Computed values

unsupported w-ZnO(0001) film (P6_3mc, 7 cation layers), 2×2 supercell, 2 OH⁻ added on the face P points toward and 2 H⁺ on the opposite face, 1 substitutional Ca_Zn per 36 Å² in the middle layers
functional: LDA on r2SCAN+rVV10 geometries
remark: not checked against measurements
solution energy (taking up rock-salt CaO and giving off wurtzite ZnO): 0.607 eV per Ca